Computed values

Task: estimate the rVV10 result for ordered TlOCl₀.₅I₀.₅ [Pmm2] (under biaxial strain of +3.6% in the (001) plane, other dimensions fixed).
Answer: lowest optical phonon at the zone centre (negative if imaginary) 25.00 cm⁻¹

Q: What does PET-OMat-S (machine-learned potential) give for Au₃TeSe₃Br [R3m]?
A: The bulk modulus is 16 GPa.

Task: estimate the vdW-DF3-opt2 result for Ba₂NiZn intermetallic [R3m].
Answer: volume 34 Å³ per atom

Q: What does PET-OMat-S (machine-learned potential) give for Mo3WN4 [P-6m2] (+1.6% uniaxial strain along [11-20], other dimensions held) (remark: without LO-TO splitting)?
A: The highest zone-center phonon frequency is 588 cm⁻¹.

Q: What does PET-MAD-S 1.6 (machine-learned potential) give for the potassium lithium cadmium telluride KLiCdTe₂ [P3m1]?
A: The bulk modulus is 24 GPa.

Task: estimate the HSE06 result for La2GaAl2Ge [Amm2].
Answer: computed band gap 0.0 eV

Task: estimate the r2SCAN result for the molybdenum vanadium carbide Mo₄V₂C₃ [P31m].
Answer: formation energy -0.3 eV per atom

Q: What does BEEF-vdW give for the magnesium tin telluride MgSnTe₂ [P3m1]?
A: The formation energy is -0.6 eV per atom.